formula  system  theory  Mn–oxo bond length [Å]
MnO4⁻ (aq)  tetrahedral, singlet  B3LYP-D4/C-PCM with no outer waters  1.596